{"formula": "C3CrHf2V", "sg": "Cm, monoclinic", "xc": "DFT-r2SCAN", "B0 [GPa]": 203}
{"formula": "AlSiSr", "sg": "P-6m2, hexagonal", "xc": "DFT-r2SCAN", "B0 [GPa]": 56}
{"formula": "Li3Ni13O32Si2Zn14", "sg": "C2/m, monoclinic", "xc": "r2SCAN+U", "B0 [GPa]": 183}
{"formula": "HgTe7", "sg": "P3_121, trigonal", "xc": "r2SCAN+rVV10", "B0 [GPa]": 23}